Calculated properties

Compound & System & Theory & Remark & Gibbs free energy of association of the separated reactants into the reactant complex at 25 °C [kJ mol⁻¹] & Free energy of the Si–O bond-forming transition state TS1 relative to the isolated reactants at 25 °C [kJ mol⁻¹] & Relative Gibbs energy of the intermediate adduct (25 °C, separated reactants taken as zero) [kJ mol⁻¹] & Free energy of the second transition state (Si–O bond breaking) relative to the isolated reactants at 25 °C [kJ mol⁻¹] & ΔG(separated reactants → product complex) at 25 °C [kJ mol⁻¹] \\
\hline
aqueous cleavage of the Si-O bond of Si(CH3)3-OSiH3 (a cluster model of a low-k organosilicate) by HO2⁻ (keeping its O-O bond) & plus 3 explicit H2O, etchant conc. 1 M, proceeding associatively & ωB97M-V/C-PCM//B3LYP-D4 & this method missed its lab check & 30.4 & 52.4 & 47.6 & 61.3 & 11.7 \\